| crystal | symmetry | method | elastic constant C44 [GPa] | elastic constant C55 [GPa] | elastic constant C66 [GPa] | elastic constant C15 [GPa] | elastic constant C25 [GPa] | elastic constant C35 [GPa] |
|---|---|---|---|---|---|---|---|---|
| monoclinic GaSrBaGeN | P2_1/m | r2SCAN+rVV10 | 31.9 | 31.4 | 28.8 | 2.5 | -1.1 | 12.1 |